Computed values

formula, functional, remark, terrace hopping rate per path at 25 °C [s⁻¹], terrace hopping rate per path at 100 °C [s⁻¹], terrace hopping rate per path at 250 °C [s⁻¹], terrace hopping rate per path at 400 °C [s⁻¹]
a single Sb adatom at an A step (with a square microfacet) of Pt(111), transition-state theory on r²SCAN+rVV10 with PBEsol's prefactor, this method missed its lab check on barriers; the slab's magnetism may be an artefact, 2.4e+07, 2.4e+08, 3.4e+09, 1.4e+10